DFT results

platinous sulfide (P4_2/m); WC (remark: doubtful: it includes the strain energy of another functional's geometry); ΔE_f -0.42 eV per atom; vs measured: PtS (cooperite, P42/mmc): formation enthalpy = -81.6 kJ/mol, or -0.423 eV/atom
Hf3ZrN4 (P6_3/mmc); SevenNet-0 (machine-learned potential); ΔE_f -1.79 eV per atom
NbMoSe4 (C2/m); mBEEF (remark: doubtful: it includes the strain energy of another functional's geometry); ΔE_f -0.69 eV per atom
Zr6N5O (C2/m); GGA-PBEsol; ΔE_f -2.08 eV per atom
YRhAu2 (I4/mmm); HSE06 hybrid DFT (remark: doubtful: it includes the strain energy of another functional's geometry); ΔE_f -0.74 eV per atom
MoRuAl4 (Cmmm); PET-OMat-S (machine-learned potential); ΔE_f -0.35 eV per atom
KNa3OBr2 (Immm); rSCAN (remark: doubtful: it includes the strain energy of another functional's geometry); ΔE_f -1.63 eV per atom
Cs2PbSn2Te4 (C2/m); HSE06 hybrid DFT; ΔE_f -0.67 eV per atom
Ti4VN4 (I4/m); TM (remark: doubtful: it includes the strain energy of another functional's geometry); ΔE_f -1.63 eV per atom
LiYI4 (P2/m), sheet, 1 layer; rev-vdW-DF2; ΔE_f -1.60 eV per atom
MgCdI4 (P2/m), isolated sheet, 1-layer; rev-vdW-DF2; ΔE_f -1.06 eV per atom
Zr8Fe3Pt (C222); r2SCAN-L (remark: doubtful: it includes the strain energy of another functional's geometry); ΔE_f -0.23 eV per atom
VS3 (P-1); rev-vdW-DF2; ΔE_f -0.79 eV per atom
Ti2Ni2Sn (P4_2/mnm); MACE-MPA-0 (machine-learned potential); ΔE_f -0.48 eV per atom
InGa3Al2As2Sb4 (P1); MS2 (remark: doubtful: it includes the strain energy of another functional's geometry); ΔE_f -0.22 eV per atom
InGa2Al2B3P8 (P2); MS2; ΔE_f -0.27 eV per atom
Sc2NO (C2/c); HSE06 hybrid DFT (remark: doubtful: it includes the strain energy of another functional's geometry); ΔE_f -2.64 eV per atom
Ti6RhCu (I4/mmm); BEEF-vdW (remark: doubtful: it includes the strain energy of another functional's geometry); ΔE_f -0.23 eV per atom
Co2CuAgAl4 (C222); MS-B86bl; ΔE_f -0.32 eV per atom
V12Mo2SiGe (Fm-3); DFT-LDA (remark: doubtful: it includes the strain energy of another functional's geometry); ΔE_f -0.20 eV per atom
Y3LuW4N12 (C2); GGA-PBEsol; ΔE_f -1.08 eV per atom
YMnSiN (P4/nmm); MACE-MPA-0 (machine-learned potential); ΔE_f -1.01 eV per atom
Sc5Al3 (I4/mmm); OFR2 (remark: doubtful: it includes the strain energy of another functional's geometry); ΔE_f -0.35 eV per atom
YZrTiNi9 (R3m); DFT-LDA (remark: doubtful: it includes the strain energy of another functional's geometry); ΔE_f -0.42 eV per atom